{"formula": "monoclinic Cs3(HSeO4)(SeO4)", "sg": "P21/m", "xc": "r2SCAN meta-GGA", "remark": "without LO-TO splitting", "highest zone-center phonon frequency [cm-1]": 2416}
{"formula": "monoclinic AgCdAlTe3", "sg": "Cm", "xc": "r2SCAN+rVV10", "remark": "without LO-TO splitting", "highest zone-center phonon frequency [cm-1]": 332}
{"formula": "rhombohedral BiMgCo3O8", "sg": "R-3m", "xc": "r2SCAN+U", "remark": "without LO-TO splitting", "highest zone-center phonon frequency [cm-1]": 653}
{"formula": "NaYSe2", "sg": "R-3m", "xc": "r2SCAN+rVV10", "remark": "without LO-TO splitting", "highest zone-center phonon frequency [cm-1]": 224}
{"formula": "monoclinic Bi2In4S9", "sg": "P21/m", "xc": "r2SCAN+rVV10", "remark": "without LO-TO splitting", "highest zone-center phonon frequency [cm-1]": 364}
{"formula": "triclinic stannous sulfate", "sg": "P-1", "xc": "r2SCAN+rVV10", "remark": "without LO-TO splitting", "highest zone-center phonon frequency [cm-1]": 1143}
{"formula": "Nd2NCl3", "sg": "Pbcn", "xc": "r2SCAN meta-GGA", "remark": "without LO-TO splitting", "highest zone-center phonon frequency [cm-1]": 604}
{"formula": "orthorhombic SrCa2ZnO4", "sg": "Cmcm", "xc": "r2SCAN meta-GGA", "remark": "has imaginary modes; without LO-TO splitting", "highest zone-center phonon frequency [cm-1]": 634}